First-principles data

hexagonal CdSe (P6$_3$mc) | r²SCAN+D4 | calculated band-gap energy: 1.08 eV [measured: CdSe (phase not stated): band gap 1.8 eV (300 K, direct; wurtzite or zinc blende not distinguished)]